Calculated properties

Task: estimate the HSE06 on r²SCAN geometries result for an O atom (bonded to 1 In and 2 Ga at 1.81 to 2.15 Å) in a-InGaZnO4 cooled at a rate of 270 × 10¹² K/s (defect-free, melt-quenched sample 6) (remark: such values missed their lab check; a learned potential made the glass).
Answer: ¹⁷O quadrupole coupling constant (C_Q) -4.54 MHz